First-principles data

rSCAN predicts that Hg$_2$Zn$_2$SeTe$_3$ (P$\bar{4}$m2, tetragonal) has a calculated band gap of 0.21 eV.
DFT-PBEsol predicts that MoNiAl$_2$ (Fm$\bar{3}$m, cubic) (+3% equibiaxial strain in (001)) has a lowest zone-centre optic mode frequency (negative when imaginary) of 159.8 cm⁻¹.